r²SCAN+rVV10 predicts that Sc2ZrNiCu2Al3 [Amm2] has a density of states within about 0.2 eV of the Fermi level of 0.497 states/eV per atom.
MS-B86bl gives Ca4Au4AlCd [Pmmm] a density of states within about 0.2 eV of the Fermi level of 0.505 states/eV per atom.